First-principles data

SrAgCuSi2 in I-4m2, Cd substituting for Ag, 1 in 5; SevenNet-0 (machine-learned potential); energy of substitution 0.20 eV